First-principles data

PBE+D3(BJ) run on MgSnO2 (P4mm) finished: atomic volume = 17.2 Å³ per atom